{"formula": "orthorhombic PbMnCl6", "sg": "Pmma, orthorhombic", "xc": "HSE03", "net magnetization [Bohr magnetons per atom]": 0.50}